Formula, Symmetry, Theory, Remark, net spin moment [Bohr magnetons per atom], observed
TaSr3F11, Fmmm, r²SCAN+rVV10, -, 0.0, -
HgSO4, Pmn21, HSE06, -, 0.0, -
BaPd2Sn, Pnma, r2SCAN, -, 0.0, -
Ca2AsI, R-3m, r²SCAN+rVV10, -, 0.0, -
NiLa2BaO5, Immm, r²SCAN+U, -, 0.0, -
HgZn2Te3, Imm2, r²SCAN+rVV10, -, 0.0, -
WSn15Ti8O48, Cmm2, HSE06, the magnetic order is undecided, 0.0, -
Sb2As2Te3, P-3m1, r²SCAN+rVV10, -, 0.0, -
MnAs, P4/nmm, r2SCAN, -, 0.0, MnAs (phase not stated): saturation moment per atom 1.7 μB (low-temperature saturation value)
double perovskite DyBa2SbO6, -, r2SCAN, 4f moments left out, 0.0, -
Ca8HgGe15O40, Cm, HSEsol, -, 0.0, -
C15 Ru2La, -, r²SCAN+rVV10, the magnetic order is undecided, 0.1, -
AlLaSi, P-6m2, r2SCAN, -, 0.0, -
Ba3O8, P21/m, r2SCAN, the magnetic order is undecided, 0.2, -
Zr8NiAs4Te8, R3m, r2SCAN, -, 0.0, -
Tl2Ba5Mn5(SO4)12, P1, r²SCAN+U, the magnetic order is undecided, 0.1, -
Li9Na2RbSi12O30, C2/m, r²SCAN+rVV10, -, 0.0, -
AlBeAgTe3, Cc, r²SCAN+rVV10, -, 0.0, -
RhSr, Pnma, r2SCAN, the magnetic order is undecided, 0.0, -
Sr2TlCl5, P21/c, r²SCAN+rVV10, -, 0.0, -
GaCu2, R3m, PBEsol, -, 0.0, -
YLaN2, P4/nmm, r²SCAN+rVV10, -, 0.0, -
Ti4Ga2NaKO12, P-1, r²SCAN+rVV10, -, 0.0, -
KMoO4H, P212121, r2SCAN, -, 0.0, -